First-principles data

compound & symmetry & system & theory & distance between the cobalt and hydrogen atoms in the most energetically favorable arrangement found [angstrom] \\
\hline
Cu (copper) & No. 225 & Co-H pair (Co on Cu's site and interstitial H), 108-atom host supercell & r2SCAN meta-GGA & 1.82 \\